Simulation summary

We ran r²SCAN on a Si dangling bond (backed by three Si, a centre of the Pb family) near the interface of (110)-oriented Si with a HfO2/SiO2 stack on top (0.9 Å into the Si from interface 4, the lower (110) face of Si against SiO2) (remark: one site in one model; shallow levels aren't counted) and found that its stable charge across the gap of Si is 0.00 e. We ran ωB97M(2)//PBE0-D3(BJ) on the gas-phase reaction Ir(thd)(chd) → Ir(chd) + thd (chd: 1,3-cyclohexadiene, thd: 2,2,6,6-tetramethyl-3,5-heptanedionato) (remark: not checked against measurements) and found that its bond dissociation enthalpy at 298 K is 530.5 kJ/mol. When an O vacancy next to 2 N incorporated in place of 2 O near the interface of an amorphous SiO2 film on amorphous InGaZnO4 in model 2 (3.2 Å into the amorphous InGaZnO4 from interface 1) is calculated with r²SCAN (remark: one site in one model; a nearby site is lower; a lower state of another sort isn't counted; a lower structure may be missing; the defect moves or rebonds away from this site; includes a wider rearrangement of the stack; an unsure charge correction; not checked against measurements), the passivation reaction energy (negative if exothermic) exchanging atoms with N2 molecules and O2 molecules (Fermi level at mid-gap of amorphous InGaZnO4) is 3.75 eV. We ran r²SCAN on an O atom (neighbours Ga at 1.85 Å (which has 4 O), Ga at 1.89 Å (4 O), Ga at 2.05 Å (5 O); 3.57 Å from the defect) at an O vacancy (charge 0; the missing O was bonded to 2 Ga; nearest metals Ga at 1.3 Å, Ga at 1.6 Å, Ga at 3.0 Å, Ga at 3.5 Å and Ga at 3.7 Å) in amorphous Ga2O3 (remark: not checked against measurements; a learned potential made the glass; includes a lasting rearrangement of the glass; with the core hole its sign may differ) and found that its initial-state O 1s binding-energy shift (relative to its element's mean in the defect-free film) is -0.15 eV and its initial-state O 1s binding-energy shift (relative to the same atom without the defect) is -0.84 eV. When NH3 overlayer on Mo(321) (1.11 nm² cell) is calculated with rev-vdW-DF2, the mean adsorption energy per adsorbate (negative if bound) (0.9 per nm²) is -1.19 eV, the mean adsorption energy per adsorbate (negative if bound) (3.6 per nm²) is -1.01 eV, the mean adsorption energy per adsorbate (negative if bound) (5.4 per nm²) is -0.91 eV and the mean adsorption energy per adsorbate (negative if bound) (7.2 per nm²) is -0.77 eV. We ran B2GP-PLYP-D3(BJ)//ωB97X-D3(BJ) on the gas-phase dissociative electron attachment e⁻ + ZnHEt → ZnEt + H⁻ (remark: not checked against measurements) and found that its thermochemical threshold energy at 0 K is 2.70 eV. When Hf0.5Zr0.5O2 (Pca2₁) doped with Ti at 12.5% of the cation sublattice (stress-free, one quasi-random Hf14Zr14Ti4O64 cell) is calculated with r2SCAN+rVV10, the volume per cation site is 32.93 Å³ and the mean polar displacement of the anions from their fluorite sites is 0.276 Å. We ran ωB97M-V/SMD//B3LYP-D4 on the step [Ga(OH)3(NH2)]⁻ + H2O2 → [Ga(OH)3(OOH)]⁻ + NH3 in aqueous medium (undissociated molecules at 1 mol/L in pure water, no explicit solvent) (remark: checked against only a few measurements) and found that its Gibbs energy of reaction at 25 °C is -47.1 kJ/mol and its electronic energy of reaction is -48.8 kJ/mol. When beryllium on the boron site in freestanding monolayer h-BN is calculated with HSE (remark: depends on the cell's size; the conduction band edge is a weakly bound state; such values missed their lab check), the transition level below conduction band (+1/0) is 6.10 eV. We ran LAK on r2SCAN geometries on an In atom (bonded to 4 O and 1 H; to 5 O without the defect; 2.01 Å from the defect) at an O vacancy holding one H (charge +1; as H on metal; the missing O was bonded to 4 In; nearest metals In at 2.2 Å, In at 2.2 Å, In at 2.5 Å, In at 3.1 Å and Zn at 3.4 Å) in amorphous In-Ga-Zn-O (In:Ga:Zn = 10:1:1) (remark: such values missed their lab check, which had only other elements; a learned potential made the glass; the sign means little, as η is near 1) and found that its quadrupole coupling C_Q of ¹¹⁵In is -171 MHz. When a Zn atom (bonded to 4 O at 1.90 to 2.04 Å) in amorphous In-Ga-Zn-O (In:Ga:Zn = 3:1:2) (defect-free, quenched sample 7) is calculated with r²SCAN (remark: such values missed their lab check; a learned potential made the glass), the quadrupole coupling C_Q of ⁶⁷Zn is 14.9 MHz and the field-gradient asymmetry η is 0.78. We ran r2SCAN+rVV10 on the reaction Ru(EtCp)2 → C14H17Ru* + H* (by C-H scission; Ru(EtCp)2 = bis(ethylcyclopentadienyl)ruthenium) at a full inhibitor layer of butanethiol (bound by BuSH + OH* → C4H9S* + H2O; 5.7 per nm²), less one molecule per cell, on wurtzite CoO(0001) with 5.7 bridging OH per nm² (a model of cobalt's native oxide) (1.40 nm² cell) (remark: not checked against measurements; from a constrained structure, not a true saddle) and found that its transition-state energy (relative to the separated reactants) is 2.59 eV, its activation barrier (from the adsorbed state) is 3.19 eV and its shift of the transition-state energy by the inhibitor (inhibited less uninhibited surface, each at its best site) is 2.49 eV. We ran PBE0-D3(BJ)//ωB97X-D3(BJ) on the gas-phase dissociative ionization e⁻ + Pd(allyl)F → Pd(allyl) + F⁺ + 2 e⁻ (remark: not checked against measurements) and found that its thermochemical threshold energy at 0 K is 21.76 eV. We ran r2SCAN with HSE06 band edges on the Ru interstitial in rhombohedral yttrium oxyfluoride (remark: a lower state may be missing) and found that its zero phonon line (hole capture at charge +1) is 3.94 eV, its relaxation energy (hole capture at charge +1) is 1.47 eV, its mean phonon energy (hole capture at charge +1) is 54 meV, its lower bound on the Huang Rhys factor (hole capture at charge +1) is 27.3, its classical barrier to nonradiative capture (hole capture at charge +1) is 1.04 eV and its emission width at 300 K (hole capture at charge +1) is 0.75 eV. When an isolated pair of neutral Cs and Hg atoms (lowest electronic state found, relative to the separate atoms) is calculated with scalar-relativistic CCSD(T) (remark: not checked against measurements), the interaction energy (1.6 Å apart) is 34.79 eV, the interaction energy (1.8 Å apart) is 17.74 eV, the interaction energy (2 Å apart) is 9.561 eV, the interaction energy (2.2 Å apart) is 5.414 eV, the interaction energy (2.4 Å apart) is 3.190 eV and the interaction energy (2.6 Å apart) is 1.929 eV. When H_i in a-In-Ga-Zn-O (In:Ga:Zn = 1:1:4) is calculated with DD-PBE0 (remark: a learned potential made the glass; not checked against measurements), the standard deviation over samples of the transition level (+1/-1, between each charge's most stable site, counting only the hydride at -1) is 0.16 eV. We ran B2GP-PLYP-D3(BJ)//ωB97X-D3(BJ) on the gas-phase dissociation RuBr4 → RuBr3 + Br (remark: not checked against measurements) and found that its bond dissociation energy at 0 K is 2.43 eV. We ran ωB97M-V//ωB97X-D3(BJ) on the gas-phase dissociation SnHEt⁺ → SnH + C2H5⁺ (remark: not checked against measurements) and found that its dissociation energy at 0 K is 2.25 eV. We ran HSE on YIrSi (Pnma, no. 62) (r2SCAN structure, axes b < a < c) and found that its ballistic conductance per area (across the (111) plane) is 0.219 ×10¹⁵ S/m². We ran r²SCAN on interstitial Ru in CoSi2 (Fm-3m) and found that its relaxation volume (192-site supercell) is 9.1 Å³, its distance from the defect atom to the nearest Si atom is 2.44 Å and its Bader charge of the Ru defect atom is -0.81 e. We ran ωB97M-V//ωB97X-D3(BJ) on the gas-phase dissociation SiH(CF3)⁻ → SiH + CF3⁻ (remark: not checked against measurements) and found that its dissociation energy at 0 K is 2.95 eV. We ran r2SCAN+rVV10 on a substrate-free HfO2 film 8 cation layers thick, cut parallel to the (-101) plane of the monoclinic P21/c crystal (with 3 HCl taken up on each face per 35 Å² cell) (remark: the same calculation in HSE06 missed its lab check; some molecules are loosely bound and turn easily; sensitive to the arrangement of H; the k-mesh can miss a band edge) and found that its ionisation energy (from the bulk band edge, mean of both faces) is 7.99 eV. We ran HISS on Bi on the Si site in alpha-quartz silicon dioxide (net spin 1 μB at charge 0 and 0 μB at charge -1) and found that its mass-weighted displacement ΔQ between the charge states (0/-1) is 14.86 amu^½ Å and its largest displacement of an atom between the charge states (0/-1) is 1.65 Å. We ran RPBE on the AsGaIn≡As• defect near the interface of Al2O3 on As-ended In0.5Ga0.5As(001) (1.4 Å into the In0.5Ga0.5As from interface 2, the lower As-terminated (001) face of In0.5Ga0.5As against Al2O3, total charge 0, reaction: among the atoms of As• + H2O, a step that breaks O-H and forms As-H) (remark: one path at one site in one model; the reactants have a lower arrangement; not checked against measurements) and found that its energy of the initial state relative to the neutral dangling bond alone and H2O in the gas is -0.12 eV. We ran LC-ωPBE-D3(BJ)/SMD//B3LYP-D4 on the TaO(OH)2-OTaO(OH)2 + 2 HF reaction (aqueous, Ta-O cleavage, Ta2O5 cluster model) (3 further explicit waters, etchant at 1 mol/L, its parts already together, a path on which the metal first binds the new group) (remark: this method missed its lab check; the change with temperature is unreliable; the metal has fewer neighbors than in many solids, so may react far more easily than its film; the metal may hold too few waters; ωB97M-V's barriers on metals are below measured ones; forms with a further bridge, which can be much lower, were left out) and found that its log10 of the Eyring rate per bond in s⁻¹ (80 °C, 1 mol/L of preassociated etchant) is 1.8. We ran r²SCAN on an O atom (bonded to 1 In, 1 Ga and 1 Zn; 3.48 Å from the defect) at interstitial H (charge -1; as a hydroxyl; nearest metals Zn at 2.5 Å, Zn at 2.5 Å, Zn at 3.2 Å, Ga at 3.6 Å and In at 3.6 Å) in InGaZnO4 (amorphous, low density, 4.75 g/cm³) (remark: such values missed their lab check; a learned potential made the glass; metals trap two of the electrons, and in HSE06 such forms are almost never as stable as charge +1) and found that its quadrupole coupling C_Q of ¹⁷O is 4.69 MHz and its field-gradient asymmetry η is 0.81. We ran r2SCAN on r2SCAN+rVV10 geometries on a surface Cu atom (bonded to 9 Cu, and to Br of the adsorbate; level with the adsorbate-free surface's top heavy atom; one of 10 alike) beside reacted GeBr4 (split into Br2Ge (on Cu) and 2 × Br (on Cu)) on clean Cu(111) surface (coverage 1.14 per nm²) (remark: other products may be lower) and found that its Bader charge of Cu (ground state) is 0.06 e, its Bader charge of Cu (with the core hole, counting its charge) is 0.55 e and its range of the initial-state Cu 2p3/2 shifts over the like atoms (highest less lowest) is 0.10 eV. When As on Si's site next to a vacancy of Si in diamond cubic Si (Fd-3m) (in its lowest form at each charge) is calculated with DD-r2SCAN (remark: the spin is unsure), the transition level above valence band (0/-1) is 0.81 eV, the pressure coefficient of the transition level's height above the valence band (0/-1) is -45 meV/GPa and the pressure coefficient of the transition level's depth below the conduction band (0/-1) is 28 meV/GPa. When the reaction H* + H* → H2(g) (recombinative desorption) at two neighbouring top atoms (Ga-H and Ga-H) on H-covered GaN(0001), strained by +1.5% in its plane (H on three top atoms in four, 1.08 nm² cell) is calculated with rev-vdW-DF2//r2SCAN+rVV10 (remark: r2SCAN+rVV10 missed its lab check on barriers), the activation barrier is 2.35 eV and the reverse barrier (from the adsorbed products) is 0.30 eV. We ran r²SCAN on the Σ85 (920)[001] symmetric tilt grain boundary in fcc Al (remark: not checked against measurements) and found that its work of separation is 1.62 J/m². We ran LAK on r2SCAN geometries on an In atom (neighbours O at 2.07, 2.13, 2.14, 2.16 and 2.18 Å; nearest metal Ga at 3.06 Å; 4.21 Å from the defect) at an O vacancy (charge +1; the missing O was bonded to 1 Ga and 3 Zn; nearest metals Zn at 1.8 Å, Zn at 2.1 Å, Zn at 2.3 Å, Ga at 2.7 Å and Zn at 2.9 Å) in amorphous In-Ga-Zn-O (In:Ga:Zn = 1:3:6) (remark: not checked against measurements; a learned potential made the glass; the isotropic part lacks core polarization; this form is never the stable one in HSE06) and found that its isotropic ¹¹⁵In hyperfine coupling is 22.3 MHz, its principal ¹¹⁵In hyperfine value (smallest in size) is 21.5 MHz, its principal ¹¹⁵In hyperfine value (middle in size) is 21.8 MHz and its principal ¹¹⁵In hyperfine value (largest in size) is 23.6 MHz. We ran RPBE//rev-vdW-DF2 on the reaction 1.321 MoSi2(s) + MoF5(g) → 0.4643 Mo5Si3(s) + 5/4 SiF4(g) (remark: this method missed its lab check, putting depositions too far uphill) and found that its electronic reaction energy is -4.70 eV, its reaction free energy with each gas at 1 bar (200 °C) is -4.63 eV, its reaction free energy with each gas at 1 bar (300 °C) is -4.62 eV and its reaction free energy with each gas at 1 bar (400 °C) is -4.61 eV.